Q: What does DFT (PBEsol) give for Ra3SrCa2Se3Te3 in Cm, No. 8 (remark: doubtful)?
A: The me* is 0.38 m₀.

Task: estimate the HSEsol result for ZrTa2VSi2 in Cm, No. 8.
Answer: density of electronic states g(E) within roughly 0.2 eV on either side of the Fermi level 0.548 states/eV per atom

Task: estimate the MACE-MPA-0 (machine-learned potential) result for BiSb7 in R3m, No. 160.
Answer: vt (polycrystal) 1.473 km/s and ΘD (elastic) 153.0 K

Q: What does r2SCAN+rVV10 give for Hf2RuCu in Fm-3m?
A: The mean atomic volume is 16.7 Å³/atom.

Q: What does r2SCAN+D3(BJ) give for BCl in P4_2/nmc, No. 137 (at p = 0.5 GPa)?
A: The minimum optical phonon frequency ω_min at the Γ point (imaginary modes negative) is 33.62 cm^-1.

Q: What does sX-LDA give for normal spinel magnesium orthostannate in Fd-3m, No. 227?
A: The calculated band gap Eg is 3.52 eV.

Q: What does r2SCAN+D4+SOC give for BeCd4SSe4 in R3m, No. 160?
A: The mean atomic volume is 25.5 Å³/atom.

Q: What does HSE12s give for VHf2MoC4 in Pmmm, No. 47?
A: The density of electronic states g(E) within roughly 0.2 eV on either side of the Fermi level is 0.350 states/eV per atom.